DFT results

ωB97M-V without VV10//ωB97X-D3(BJ) run on gaseous BMe(NMe2)2, name: bis(dimethylamino)(methyl)borane (remark: not checked against measurements) finished: rotationally averaged electronic polarisability in the static limit = 14.5 Å^3